compound  space group  case  functional  mean outward NN displacement Δr around the defect [Å]  displacement d_max of the most displaced host atom [Å]
HfSSe  P2_1/m  neutral vacancy on the Se sublattice (V_Se), 24 atoms per supercell  r²SCAN+D3(BJ)  0.340  0.361